Simulation summary

compound	case	theory	remark	Arrhenius activation energy of the reaction from the adsorbed state (250 °C) [eV]	log10 of the rate constant of the reaction from the adsorbed state in s⁻¹ (250 °C)	log10 of the reverse rate constant in s⁻¹ (250 °C)	Arrhenius activation energy of desorption of the gaseous product (250 °C) [eV]	log10 of the rate constant of desorption of the gaseous product in s⁻¹ (250 °C)	log10 of the reaction probability per collision (250 °C)
amorphous SiO2 with 4.1 OH per nm², carrying the product of Mo(CO)6 → Mo(CO)5* + CO	reaction Mo(CO)5* + H2 → Mo(CO)5(H2) (which leaves the surface), 1.45 nm² cell, gas at 10 Pa	transition-state theory on ωB97M-V//r²SCAN+rVV10	not checked against measurements; one patch of a glass that a learned potential made; the slab has a lower form	0.42	6.6	10.0	0.70	11.4	-5.1